We ran HSE06 on the S-Ta pair (S_O–Ta_Hf) in monoclinic HfO2 (#14) (charge -1, spin 1, on the O site with 3 Hf at a mean 2.08 Å, about C1 symmetry, nucleus: Ta with 6 O at 2.14 to 2.24 Å and 1 S at 2.33 Å, part of the defect and with the most spin) (remark: transition-metal guests' couplings missed their lab check; the orbital term is left out, and may be large; the isotropic part lacks core polarization; in a test radical the isotropic part was over 25% off the all-electron value) and found that its axial component b of the ¹⁸¹Ta hyperfine tensor (A∥ = A_iso + 2b) is 20.7 MHz.